Calculated properties

crystal & space group & system & method & DOS near EF (about ±0.2 eV) [states/eV per atom] \\
\hline
NbWTe4 & Cm & sheet, 4 layers & r2SCAN & 0.450 \\
Ni2GeSi & - & (100) film, about 9 Å thick, with Pd for the outermost Ge & PBE & 0.504 \\
LuBa2Cu3O6 & P4/mmm & (101) surface, 10.9 Å film & r2SCAN+D4 & 0.320 \\
PdNiSi2 & Pmm2 & (110) surface, 4.6 Å film & r2SCAN & 0.258 \\